Computed values

Formula; System; Functional; Remark; ΔE‡ (from the adsorbed state) [eV]; Apparent activation energy (TS relative to the separated reactants) [eV]; Reverse reaction barrier relative to the adsorbed product state [eV]; Energetic span of the reaction path, desorption included (largest rise from any state to a later one) [eV]
α-cristobalite SiO2(101) with 4.9 single Si-OH groups per nm²; "reaction O-WCl4* + BEt3 → O-WEtCl3* + BEt2Cl (ligand swap with a co-reactant; following O-H* + WCl5 → O-WCl4* + HCl; the grafted W is bonded to one O and one OH of the surface), in-plane supercell area 1.63 nm²"; RPBE//r2SCAN+rVV10; "not checked against measurements; the reference surface relaxed to a lower form"; 0.97; 1.33; 0.72; 1.33